## monoclinic sodium rhodium bromide NaRhBr₄ (C2/m)
r²SCAN+rVV10 results
E_f: -0.9 eV atom⁻¹

## GdAsS (Pnma)
DFT (r2SCAN) results
NN As–As separation: 2.53 Å
shortest Gd–S distance: 2.82 Å

## monoclinic strontium calcium niobium oxide Sr₂CaNbO₆ (P2₁/c)
DFT (r2SCAN) results
density of states at the Fermi level: 0.38 per eV per atom

## cubic cesium rubidium cerium chloride Cs₂RbCeCl₆ (Fm-3m)
r²SCAN+U results
energy above the convex hull: 45 meV per atom
calculated density: 2.94 g/cm3

## orthorhombic intermetallic Ba₆Zn₂Ga (Immm)
DFT (r2SCAN) results
NN Zn–Zn separation: 2.45 Å
shortest Ba–Zn distance: 3.44 Å
shortest Ba–Ga distance: 3.55 Å

## triclinic C₁₁H₇ClO₃ (P-1)
r²SCAN+rVV10 shifted to the HSE06 gap results
n(589 nm) at 34° from the a axis: 1.54
refractive index at 589 nm at 35° to the c axis: 1.98
principal refractive index at 589 nm (24° from b): 2.37

## orthorhombic intermetallic Y₃Ru₃Ga (Cmcm)
DFT (r2SCAN) results
number of electrons in occupied 4d states per Y atom: 1.9
E_F-referenced center of mass of the occupied Y 4d partial DOS: -2.15 eV
number of electrons in occupied 4d states per Ru atom: 7.4
E_F-referenced center of mass of the occupied Ru 4d partial DOS: -2.25 eV
number of electrons in occupied 4s states per Ga atom: 1.2
E_F-referenced center of mass of the occupied Ga 4s partial DOS: -6.93 eV

## CoCl2·2H2O (C2/m)
GW (G₀W₀@r²SCAN) results
calculated smallest direct gap: 4.47 eV
calculated band-gap energy (incl. SOC): 4.37 eV
quasi-particle pole strength at the valence band top: 0.70
quasiparticle residue at the bottom of the conduction band: 0.69

## monoclinic iron hafnium bromide FeHfBr₆ (C2/c)
r²SCAN+U+rVV10 results
Curie–Weiss temperature: -4.8 K

## monoclinic C₁₂H₈Ag₂N₄ (C2/c)
r²SCAN+rVV10 results
hole effective mass at 5° from [101]: 2.2 m_e
hole effective mass along the b axis: 3.1 m_e
hole effective mass at 7° from [10−1]: 5.0 m_e

## tetragonal intermetallic ScRuSn (I4/mmm), 99Ru Mössbauer resonance
DFT (r2SCAN) results
Ru isomer shift relative to Ru metal: -0.32 mm/s
Ru Mössbauer quadrupole coupling constant e²qQ: 0.36 mm/s
V_zz at the Ru nucleus: 4.71 ×10²¹ V/m²
asymmetry parameter η of the Ru EFG tensor: 0.29

## monoclinic gallium(III) telluride (Cc)
r²SCAN+rVV10 results
elastic stiffness constant C11: 62.6 GPa
elastic stiffness constant C12: 18.5 GPa
elastic stiffness constant C13: 13.4 GPa
elastic stiffness constant C22: 53.2 GPa
elastic stiffness constant C23: 12.1 GPa
elastic stiffness constant C33: 76.1 GPa

## tetragonal YCm₄N₅ (I4/m)
hybrid DFT (HSE06) results
calculated E_g: 0.0 eV

## monoclinic C₆H₈N₂O₆ (C2/c)
hybrid DFT (HSE06) results
calculated E_g: 4.6 eV

## Pb2CrF7 (P21/c)
r²SCAN+U results
total magnetic moment per atom: 0.3 μB per atom

## Sc2BiS (R3m)
DFT (r2SCAN) results
density of states at the Fermi level: 0.74 per eV per atom

## Rh3CuGa2 (P-3m1)
DFT (r2SCAN) results
number of electrons in occupied 4p states per Ga atom: 2.1
E_F-referenced center of mass of the occupied Ga 4p partial DOS: -4.01 eV

## GeVO4 (I-4)
r²SCAN+U results
site-projected magnetic moment of V: 0.75 Bohr magnetons

## tetragonal barium samarium palladium oxide BaSm₂PdO₅ (P4/mbm)
r²SCAN shifted to the HSE06 gap results
long-wavelength index of refraction: 2.16
ε_∞: 4.65
RI at 589 nm: 2.21
zero-frequency electronic birefringence Δn(0): 0.065
birefringence Δn at 589 nm: 0.080
Abbe coefficient: 29

## monoclinic intermetallic Sr₈Au₂In (C2/m)
DFT (r2SCAN) results
Fermi-level density of states g(E_F) in the presence of SOC: 0.72 per eV per atom

## cubic lithium nickel bromide Li₆NiBr₈ (Fm-3m)
hybrid DFT (HSE06) results
calculated E_g: 3.7 eV

## orthorhombic zirconium iron boride ZrFeB₄ (Cmmm)
DFT (r2SCAN) results
number of electrons in occupied 4d states per Zr atom: 2.9
E_F-referenced center of mass of the occupied Zr 4d partial DOS: -4.28 eV
number of electrons in occupied 3d states per Fe atom: 6.8
E_F-referenced center of mass of the occupied Fe 3d partial DOS: -2.63 eV
number of electrons in occupied 2p states per B atom: 2.6
E_F-referenced center of mass of the occupied B 2p partial DOS: -5.47 eV

## orthorhombic strontium dysprosium copper oxide SrDy₂CuO₅ (Pnma)
r²SCAN shifted to the HSE06 gap results
real part of the refractive index for E ∥ a at 589 nm: 2.06
n (E ∥ b, λ = 589 nm): 2.04
RI at 589 nm (along c): 1.95

## tetragonal cesium strontium europium antimonide Cs₂SrEuSb₂ (P-4m2)
r²SCAN+rVV10 results
number of electrons in occupied 5p states per Cs atom: 6.0
VBM-referenced center of mass of the occupied Cs 5p partial DOS: -10.44 eV
number of electrons in occupied 5d states per Eu atom: 1.4
number of electrons in occupied 4f states per Eu atom: 7.0
VBM-referenced center of mass of the occupied Eu 4f partial DOS: -0.02 eV
number of electrons in occupied 5s states per Sb atom: 1.7

## rhombohedral intermetallic Ta₃V₈Ir (R3m)
DFT (r2SCAN) results
imaginary part of the interband dielectric function at 0.5 eV: 47
imaginary part of the interband dielectric function at 0.75 eV: 50
imaginary part of the interband dielectric function at 1 eV: 48
imaginary part of the interband dielectric function at 1.25 eV: 47
imaginary part of the interband dielectric function at 1.5 eV: 44
imaginary part of the interband dielectric function at 2 eV: 35

## cubic intermetallic SrCaMgAg (F-43m)
DFT (r2SCAN) results
number of electrons in occupied 4d states per Ag atom: 9.9
E_F-referenced center of mass of the occupied Ag 4d partial DOS: -4.56 eV

## monoclinic C₁₅H₁₁N₃O₃ (Cc)
r²SCAN+rVV10 results
number of electrons in occupied 2p states per C atom: 2.7
VBM-referenced center of mass of the occupied C 2p partial DOS: -4.94 eV
number of electrons in occupied 1s states per H atom: 0.6
VBM-referenced center of mass of the occupied H 1s partial DOS: -6.66 eV
number of electrons in occupied 2p states per O atom: 4.5
VBM-referenced center of mass of the occupied O 2p partial DOS: -3.84 eV

## rhombohedral nickel indium phosphide Ni₆InP (R-3m)
DFT (r2SCAN) results
E_f: -0.2 eV atom⁻¹

## monoclinic intermetallic Pd₃Au₂Sn₂ (C2/m)
DFT (r2SCAN) results
elastic stiffness constant C44: 6.2 GPa
elastic stiffness constant C55: 20.3 GPa
elastic stiffness constant C66: 36.3 GPa
elastic stiffness constant C15: -12.4 GPa
elastic stiffness constant C25: 2.4 GPa
elastic stiffness constant C35: 23.0 GPa

## Ra2YbWO6 (Fm-3m)
r²SCAN+U results
spin polarization of the density of states at the Fermi level: -100 %

## La6CoPt2Br3 (C2/m)
r²SCAN+rVV10 results
E_f: -1.3 eV atom⁻¹

## orthorhombic intermetallic Ta₆Ru₅Pd (Immm)
DFT (r2SCAN) results
unscreened Drude plasma energy: 4.57 eV
minimum unscreened plasma energy over polarizations: 4.48 eV
energy of the lowest-lying plasmon: 16.25 eV
solar absorptance of an opaque sample: 39 %
visible light transmission (VLT) through a 10 nm film: 17 %
width of the photon-energy range with hyperbolic dispersion: 0.00 eV